Sb$_2$Sn$_3$Te$_3$ (space group R3m)
functional: HSE06
theoretical E$_{gap}$: 0.27 eV

CN$_4$Nb$_4$W (space group Amm2)
functional: r2SCAN
heat of formation: -1.08 eV atom⁻¹